At the r²SCAN level, Mn diffusion along the Σ7 (21-30)[0001] symmetric tilt grain boundary in hcp Ru (remark: this method missed its lab check) shows an energy penalty for substitutional occupancy by Mn relative to its most stable state there of 0.00 eV, a substitutional manganese–ruthenium vacancy pair energy relative to the most stable manganese state there of 1.30 eV and an interstitial or interstitialcy Mn defect energy, with the most stable Mn state there as zero of 1.36 eV.